TASK predicts that PbTe2 (I4/mcm) (remark: doubtful: so small a gap may close between the k-points) has a calculated energy gap of 0.05 eV.
DFT (LDA) predicts that tetragonal LiLa2AuO2Se2 (#115) has an elastic Debye temperature θD of 275.4 K.
hybrid DFT (HSE06) predicts that tetragonal Mo7Rh (#123) has a calculated energy gap of 0.00 eV.
DFT (r2SCAN) gives hexagonal AuIrO2 (#194) an electron effective mass m* of 0.62 m0.
hybrid DFT (HSE06) predicts that monoclinic La3Y3InGa2Ge3 (#5) (-3% equibiaxial strain in (001)) has a calculated energy gap of 0.00 eV.
hybrid DFT (HSE06) predicts that orthorhombic YGaAl2N4 (#25) (uniaxially strained by +1.2% along [010]) has a calculated lowest direct band-gap energy E_dir of 3.647 eV, an E_strained − E_unstrained of 0.735 meV/atom and a σ_uniaxial (tensile > 0) of 1.569 GPa.
PET-OMAD-S (machine-learned potential) predicts that tetragonal Rh2PdAl3 (#123) has an enthalpy of formation of -1.02 eV per atom.
DFT (LDA) gives tetragonal TiCu2Sb (#123) an atomic volume of 14.6 Å3/atom.
hybrid DFT (HSE06) gives TaNbFe (Imma) (remark: without LO-TO splitting) a highest-frequency Γ mode without LO–TO splitting of 353 cm⁻¹.
AM05 gives cubic CaSiF6 (#225) a static dielectric constant ε0 of 4.5.
hybrid DFT (HSE06) gives cubic HfFeIrTl (#216) a compression modulus of 194 GPa.
TM predicts that tetragonal K2MgSiS4 (#121) has an enthalpy of formation of -1.29 eV per atom.